According to GGA-PBEsol, the (11-20) surface of LaIrAs2 (R-3m, #166) (8.1 Å film) has a surface energy per unit area of 1.23 J/m2. According to HSE, the (010) surface of La3Pd2Sn4 (C2/m, #12) (9.4 Å film) (remark: doubtful: it includes the strain energy of another functional's geometry) has a surface energy per unit area of 1.00 J/m2.